DFT-HSE06 run on Cl5 F1 Pb2 (I4mm) finished: E_form = -1.02 eV/atom
DFT-r2SCAN run on Ag1 Sc4 Zn1 (P4/mmm) finished: E_form = -0.20 eV/atom
MS-B86bl run on Hf6 P2 Pt1 (P-62m) (remark: doubtful: it includes the strain energy of another functional's geometry) finished: E_form = -0.89 eV/atom
PET-OMAD-S (machine-learned potential) run on Ga1 Ru4 Y5 (P4/mmm) finished: E_form = -0.34 eV/atom
r²SCAN+D3(BJ) run on Ag1 B1 Se2 (P-1), free-standing 2D crystal, 1L finished: E_form = 0.00 eV/atom
MS2 run on InAl3P2Sb2 (C2) (remark: doubtful: it includes the strain energy of another functional's geometry) finished: E_form = -0.39 eV/atom
DFT-PBEsol run on Sc4Pt3Ga (R-3m) finished: E_form = -1.07 eV/atom
MACE-MPA-0 (machine-learned potential) run on As2 Nb1 (C2/m) finished: E_form = -0.55 eV/atom